DFT results

NbS2 (P63/mmc) (on the lattice of NbSe2) was studied in SCAN+rVV10, where its DOS within ~0.4 eV of EF equals 0.636 states/eV per atom.

Within DFT (PBEsol), HfTa2Mo3C6 (P4/mmm) is found to have a DOS within ~0.4 eV of EF of 0.440 states/eV per atom, a Hill-averaged shear modulus GH of 205.5 GPa, a Hill Young's modulus EH of 510.9 GPa, a single-crystal elastic constant C11 of 586.0 GPa, a single-crystal elastic constant C12 of 285.2 GPa and a single-crystal elastic constant C13 of 128.4 GPa.

YNiIn2 (Cmcm) was studied in SOGGA11, where its DOS within ~0.4 eV of EF equals 0.511 states/eV per atom.

Cd4Cu4As3P (I4mm) (on the lattice of Mg4Cu4As3P) was studied in vdW-DF3-opt2, where its DOS within ~0.4 eV of EF equals 0.265 states/eV per atom.

Within r2SCAN meta-GGA, Pb2TeSe6 (C2/m) (remark: doubtful) is found to have a DOS within ~0.4 eV of EF of 0.225 states/eV per atom.

Within DFT-LDA, La2Y2BiSb (Imma) is found to have a DOS within ~0.4 eV of EF of 1.180 states/eV per atom.

Within DFT-LDA, Sc6AsP2Se3 (C2/m) is found to have a DOS within ~0.4 eV of EF of 0.372 states/eV per atom and an enthalpy of mixing ΔH_mix from the P4/mmm end members Sc2AsSe and Sc2PSe of -0.950 meV per atom.

Within vdW-DF2, Y3SnSb4 (Pm-3m) is found to have a DOS within ~0.4 eV of EF of 0.369 states/eV per atom and a maximum zone-centre vibrational frequency of the computational cell of 140.7 1/cm.

La6Zn4AlGa (I4/mmm) was studied in DFT (PBEsol), where its DOS within ~0.4 eV of EF equals 0.886 states/eV per atom.

Within GFN1-xTB (tight binding), Al2B5N6P (R3m) is found to have a DOS within ~0.4 eV of EF of 0.062 states/eV per atom.

Within r2SCAN meta-GGA, ordered Co2Si0.5Ge0.5 (P4/mmm) is found to have a DOS within ~0.4 eV of EF of 1.036 states/eV per atom.

Within HSE06 hybrid DFT, Sc2PdAuAg2 (Amm2) is found to have a DOS within ~0.4 eV of EF of 0.388 states/eV per atom and an enthalpy of mixing ΔH_mix from the I4mm end members ScAuAg and ScPdAg of -2.320 meV per atom.

Within r2SCAN meta-GGA, Sc4SnSiO4 (Cmmm) is found to have a DOS within ~0.4 eV of EF of 0.172 states/eV per atom and a maximum zone-centre vibrational frequency of the computational cell of 710.3 1/cm.

Ti8Al2BiSb (P-1) was studied in revTPSS, where its DOS within ~0.4 eV of EF equals 0.893 states/eV per atom.

Zr4Ta4Se3S (I4mm) (on the lattice of Ti4Ta4Se3S) was studied in optB88-vdW, where its DOS within ~0.4 eV of EF equals 0.488 states/eV per atom.

Hf2SnPtSe8 (P2/m) was studied in r²SCAN+D3(BJ), where its DOS within ~0.4 eV of EF equals 0.223 states/eV per atom.